Relaxed structures from a DFT study of C on B's site next to interstitial H in BN (F-43m)

They can include metastable forms, forms that only their symmetry keeps from distorting, and reference structures, such as a clean host or a free molecule. Many lattices were held, and may come from another functional. Learned potentials proposed many of the starting structures, and made any amorphous part.

A supercell with the defect (47 B, 1 C, 1 H and 48 N atoms, charge -2), relaxed in r2SCAN:
97
Lattice="7.2196 -3.6098 3.6098 7.2196 -1.8049 -5.4147 0 9.0245 -1.8049" pbc="T T T"
N 8.133 4.499 -6.304
B 7.227 1.788 -5.417
B 9.036 3.59 -5.412
B 7.217 5.411 -5.414
B 10.825 5.393 -5.383
B 5.458 7.23 -5.428
N 8.164 -0.907 -4.556
N 6.322 0.898 -4.539
N 9.933 0.9 -4.512
N 8.123 2.7 -4.508
N 6.315 4.514 -4.505
N 9.93 4.487 -4.506
N 4.526 6.339 -4.494
N 8.122 6.282 -4.518
B 5.345 1.82 -3.666
B 9.001 -1.811 -3.597
B 7.215 -0.04 -3.633
B 10.816 0.014 -3.581
B 9.015 1.801 -3.606
B 12.638 1.82 -3.601
B 7.207 3.598 -3.601
B 10.837 3.607 -3.609
B 5.41 5.418 -3.593
B 9.005 5.413 -3.629
B 3.636 7.245 -3.592
N 4.306 1.11 -3.015
N 6.462 -1.039 -2.874
N 11.728 -2.714 -2.698
N 9.9 -0.888 -2.706
N 13.547 -0.897 -2.698
N 8.101 0.901 -2.707
N 11.729 0.936 -2.706
N 6.297 2.69 -2.705
N 9.926 2.716 -2.706
N 13.541 2.68 -2.734
N 4.509 4.505 -2.699
N 8.117 4.505 -2.703
N 11.736 4.506 -2.728
N 2.721 6.327 -2.694
N 6.314 6.32 -2.696
H 5.497 -0.1 -2.168
B 7.203 -1.791 -1.852
B 12.637 -3.616 -1.799
B 10.802 -1.788 -1.813
B 8.995 0.014 -1.799
B 12.619 0.027 -1.816
B 7.189 1.786 -1.799
B 10.824 1.831 -1.795
B 1.828 3.595 -1.846
B 5.407 3.585 -1.798
B 9.029 3.618 -1.799
B 3.618 5.397 -1.795
B 7.228 5.422 -1.799
B 1.806 7.211 -1.788
B 0.015 9.017 -1.809
B 4.059 1.353 -1.593
C 5.151 0.258 -1.264
N 9.862 -2.705 -0.973
N 11.72 -0.838 -0.974
N 8.082 -0.889 -0.923
N 2.748 0.842 -0.868
N 9.916 0.945 -0.922
N 0.926 2.7 -0.908
N 4.571 2.681 -0.862
N 8.112 2.71 -0.898
N 2.722 4.498 -0.903
N 6.325 4.509 -0.896
N 9.948 4.526 -0.898
N 4.52 6.293 -0.87
N 4.492 -0.928 -0.705
N 6.335 0.93 -0.72
B 10.813 -3.542 -0.054
B 9.027 -1.759 -0.004
B 7.241 -0.003 0.047
B 10.78 -0.006 0
B 1.845 1.792 -0.03
B 9.021 1.814 0.004
B 3.62 3.58 -0.017
B 7.226 3.617 0.01
B 5.42 5.399 0.014
B 5.431 -1.831 0.062
B 3.561 -0.038 0.12
B 5.451 1.859 0.113
N 9.825 -0.8 0.806
N 8.137 -2.707 0.909
N 6.335 -0.914 0.944
N 8.118 0.935 0.926
N 4.517 4.501 0.901
N 8.139 4.504 0.903
N 2.681 -0.93 0.966
N 4.505 0.913 0.985
N 6.335 2.739 0.956
B 9.058 -3.604 1.809
B 7.243 -1.815 1.821
B 5.416 0 1.843
B 7.229 1.811 1.825
N 6.329 -2.721 2.71

A supercell with the defect (47 B, 1 C, 1 H and 48 N atoms, charge -2), relaxed in HSE06:
97
Lattice="7.2196 -3.6098 3.6098 7.2196 -1.8049 -5.4147 0 9.0245 -1.8049" pbc="T T T"
N 8.133 4.5 -6.304
B 7.227 1.789 -5.417
B 9.036 3.59 -5.412
B 7.217 5.411 -5.415
B 10.826 5.394 -5.384
B 5.457 7.228 -5.429
N 8.164 -0.906 -4.555
N 6.322 0.899 -4.538
N 9.933 0.9 -4.511
N 8.123 2.7 -4.508
N 6.315 4.514 -4.506
N 9.93 4.487 -4.506
N 4.527 6.339 -4.495
N 8.122 6.282 -4.518
B 5.346 1.822 -3.667
B 9.001 -1.81 -3.596
B 7.217 -0.04 -3.635
B 10.816 0.014 -3.58
B 9.015 1.801 -3.605
B 12.637 1.819 -3.602
B 7.208 3.597 -3.601
B 10.837 3.607 -3.609
B 5.411 5.418 -3.593
B 9.006 5.41 -3.63
B 3.636 7.247 -3.59
N 4.305 1.111 -3.014
N 6.463 -1.04 -2.875
N 11.728 -2.714 -2.698
N 9.901 -0.888 -2.705
N 13.546 -0.896 -2.698
N 8.101 0.9 -2.707
N 11.729 0.936 -2.706
N 6.297 2.69 -2.705
N 9.926 2.716 -2.707
N 13.54 2.68 -2.734
N 4.509 4.505 -2.699
N 8.117 4.505 -2.703
N 11.735 4.506 -2.728
N 2.722 6.327 -2.695
N 6.315 6.32 -2.696
H 5.488 -0.091 -2.171
B 7.205 -1.794 -1.852
B 12.637 -3.616 -1.799
B 10.803 -1.789 -1.812
B 8.996 0.013 -1.799
B 12.621 0.027 -1.817
B 7.188 1.785 -1.797
B 10.824 1.832 -1.795
B 1.826 3.598 -1.845
B 5.407 3.585 -1.798
B 9.029 3.618 -1.798
B 3.618 5.398 -1.795
B 7.228 5.421 -1.799
B 1.806 7.212 -1.788
B 0.015 9.017 -1.809
B 4.058 1.355 -1.589
C 5.152 0.257 -1.259
N 9.862 -2.706 -0.973
N 11.721 -0.838 -0.974
N 8.083 -0.89 -0.923
N 2.748 0.842 -0.867
N 9.916 0.944 -0.922
N 0.925 2.701 -0.908
N 4.571 2.681 -0.861
N 8.112 2.709 -0.898
N 2.721 4.498 -0.903
N 6.324 4.509 -0.896
N 9.948 4.526 -0.898
N 4.519 6.293 -0.87
N 4.494 -0.926 -0.706
N 6.333 0.928 -0.72
B 10.811 -3.544 -0.055
B 9.026 -1.76 -0.006
B 7.242 -0.004 0.049
B 10.782 -0.005 -0.002
B 1.845 1.792 -0.03
B 9.022 1.814 0.004
B 3.62 3.581 -0.017
B 7.225 3.617 0.011
B 5.42 5.399 0.014
B 5.432 -1.832 0.062
B 3.562 -0.036 0.12
B 5.449 1.856 0.113
N 9.824 -0.798 0.805
N 8.137 -2.707 0.909
N 6.335 -0.914 0.945
N 8.117 0.936 0.926
N 4.516 4.501 0.901
N 8.139 4.505 0.903
N 2.682 -0.93 0.967
N 4.505 0.913 0.984
N 6.335 2.739 0.956
B 9.057 -3.605 1.81
B 7.243 -1.815 1.821
B 5.416 -0.001 1.843
B 7.229 1.812 1.825
N 6.328 -2.72 2.71

A supercell with the defect (47 B, 1 C, 1 H and 48 N atoms, charge -2), relaxed in PBEsol:
97
Lattice="7.2196 -3.6098 3.6098 7.2196 -1.8049 -5.4147 0 9.0245 -1.8049" pbc="T T T"
N 8.133 4.501 -6.303
B 7.228 1.79 -5.418
B 9.035 3.591 -5.412
B 7.216 5.411 -5.415
B 10.825 5.394 -5.384
B 5.454 7.228 -5.429
N 8.163 -0.905 -4.555
N 6.323 0.899 -4.539
N 9.933 0.901 -4.511
N 8.123 2.7 -4.508
N 6.315 4.515 -4.506
N 9.929 4.487 -4.506
N 4.527 6.339 -4.495
N 8.12 6.284 -4.517
B 5.352 1.821 -3.667
B 8.999 -1.809 -3.595
B 7.218 -0.036 -3.634
B 10.816 0.015 -3.58
B 9.016 1.801 -3.605
B 12.636 1.82 -3.603
B 7.208 3.597 -3.601
B 10.836 3.606 -3.61
B 5.411 5.418 -3.594
B 9.004 5.409 -3.63
B 3.637 7.247 -3.59
N 4.308 1.108 -3.016
N 6.459 -1.035 -2.87
N 11.728 -2.714 -2.697
N 9.901 -0.888 -2.704
N 13.547 -0.896 -2.698
N 8.102 0.9 -2.707
N 11.729 0.937 -2.707
N 6.298 2.689 -2.706
N 9.926 2.715 -2.706
N 13.54 2.682 -2.733
N 4.51 4.505 -2.7
N 8.117 4.504 -2.703
N 11.735 4.505 -2.728
N 2.722 6.327 -2.695
N 6.315 6.32 -2.695
H 5.493 -0.099 -2.183
B 12.636 -3.616 -1.799
B 7.204 -1.794 -1.847
B 10.803 -1.789 -1.811
B 8.997 0.012 -1.797
B 12.622 0.028 -1.818
B 7.189 1.783 -1.797
B 10.825 1.831 -1.795
B 1.828 3.596 -1.842
B 5.407 3.586 -1.798
B 9.028 3.617 -1.798
B 3.617 5.398 -1.796
B 7.228 5.42 -1.799
B 1.806 7.213 -1.788
B 0.014 9.018 -1.808
B 4.05 1.363 -1.59
C 5.149 0.26 -1.258
N 9.862 -2.707 -0.972
N 11.722 -0.837 -0.974
N 8.085 -0.891 -0.921
N 2.746 0.844 -0.869
N 9.917 0.942 -0.921
N 0.925 2.701 -0.908
N 4.569 2.683 -0.863
N 8.112 2.708 -0.898
N 2.721 4.499 -0.903
N 6.324 4.509 -0.897
N 9.948 4.525 -0.898
N 4.519 6.293 -0.87
N 4.493 -0.928 -0.708
N 6.336 0.928 -0.723
B 10.812 -3.549 -0.054
B 9.028 -1.764 -0.004
B 7.244 -0.006 0.049
B 10.785 -0.007 0
B 1.844 1.793 -0.03
B 9.022 1.813 0.005
B 3.62 3.582 -0.017
B 7.225 3.616 0.01
B 5.42 5.399 0.014
B 5.432 -1.833 0.062
B 3.563 -0.034 0.119
B 5.447 1.855 0.112
N 9.831 -0.806 0.812
N 8.137 -2.708 0.909
N 6.335 -0.914 0.944
N 8.119 0.935 0.927
N 4.516 4.501 0.9
N 8.139 4.505 0.903
N 2.68 -0.929 0.968
N 4.505 0.913 0.984
N 6.336 2.74 0.956
B 9.056 -3.605 1.81
B 7.243 -1.815 1.821
B 5.416 -0.001 1.843
B 7.228 1.813 1.824
N 6.328 -2.72 2.71

A supercell with the defect (47 B, 1 C, 1 H and 48 N atoms, charge -2), relaxed in RPBE:
97
Lattice="7.2196 -3.6098 3.6098 7.2196 -1.8049 -5.4147 0 9.0245 -1.8049" pbc="T T T"
N 8.133 4.5 -6.303
B 7.227 1.789 -5.417
B 9.035 3.591 -5.412
B 7.216 5.411 -5.415
B 10.825 5.394 -5.384
B 5.455 7.228 -5.428
N 8.163 -0.905 -4.554
N 6.323 0.899 -4.537
N 9.932 0.901 -4.511
N 8.123 2.7 -4.508
N 6.315 4.515 -4.506
N 9.929 4.487 -4.506
N 4.527 6.339 -4.495
N 8.12 6.283 -4.517
B 5.351 1.821 -3.666
B 9 -1.809 -3.596
B 7.217 -0.037 -3.633
B 10.816 0.015 -3.58
B 9.016 1.801 -3.605
B 12.636 1.82 -3.603
B 7.208 3.597 -3.601
B 10.837 3.606 -3.609
B 5.411 5.418 -3.594
B 9.004 5.409 -3.63
B 3.637 7.246 -3.591
N 4.307 1.109 -3.015
N 6.458 -1.035 -2.869
N 11.728 -2.714 -2.698
N 9.901 -0.888 -2.705
N 13.547 -0.896 -2.698
N 8.102 0.9 -2.707
N 11.729 0.936 -2.707
N 6.298 2.689 -2.706
N 9.926 2.715 -2.706
N 13.54 2.682 -2.733
N 4.51 4.504 -2.7
N 8.117 4.504 -2.703
N 11.735 4.505 -2.727
N 2.722 6.327 -2.695
N 6.315 6.32 -2.696
H 5.493 -0.097 -2.177
B 12.637 -3.616 -1.798
B 7.204 -1.794 -1.848
B 10.803 -1.789 -1.811
B 8.997 0.013 -1.797
B 12.622 0.028 -1.818
B 7.19 1.784 -1.797
B 10.825 1.831 -1.794
B 1.828 3.596 -1.843
B 5.407 3.587 -1.798
B 9.029 3.617 -1.798
B 3.617 5.398 -1.796
B 7.228 5.421 -1.799
B 1.806 7.212 -1.788
B 0.014 9.018 -1.808
B 4.05 1.363 -1.59
C 5.149 0.261 -1.264
N 9.862 -2.707 -0.972
N 11.722 -0.837 -0.973
N 8.085 -0.891 -0.921
N 2.745 0.846 -0.869
N 9.917 0.942 -0.921
N 0.925 2.701 -0.908
N 4.568 2.684 -0.864
N 8.112 2.709 -0.898
N 2.721 4.498 -0.903
N 6.324 4.509 -0.897
N 9.949 4.525 -0.898
N 4.519 6.293 -0.87
N 4.492 -0.931 -0.71
N 6.339 0.93 -0.724
B 10.812 -3.549 -0.054
B 9.029 -1.763 -0.003
B 7.244 -0.005 0.048
B 10.784 -0.007 0.001
B 1.844 1.793 -0.03
B 9.022 1.813 0.005
B 3.62 3.582 -0.017
B 7.225 3.616 0.01
B 5.42 5.399 0.014
B 5.432 -1.833 0.061
B 3.563 -0.034 0.117
B 5.447 1.856 0.11
N 9.833 -0.807 0.814
N 8.137 -2.708 0.909
N 6.335 -0.914 0.944
N 8.12 0.934 0.927
N 4.516 4.501 0.901
N 8.139 4.505 0.903
N 2.681 -0.929 0.967
N 4.505 0.913 0.983
N 6.336 2.739 0.955
B 9.056 -3.605 1.81
B 7.243 -1.815 1.821
B 5.416 -0.001 1.843
B 7.229 1.812 1.824
N 6.328 -2.72 2.711
